DFT results

Calculations on the B-Mg pair (B_Si–Mg_Si) in 4H-CSi (minimum-energy configuration at every charge state) with DFT-HSE06 (remark: the spin is unsure; not checked against measurements) yield a minimum principal component of the elastic dipole tensor, charge state -1, Fermi level at the valence band maximum (positive for expansion) of -3.0 eV, an intermediate principal component of the defect elastic dipole in charge state -1, Fermi energy at the valence-band maximum, positive for a defect that expands the host of 0.3 eV and a largest principal value of the elastic dipole tensor in charge state -1 with the Fermi level at the VBM (positive for lattice expansion) of 6.6 eV.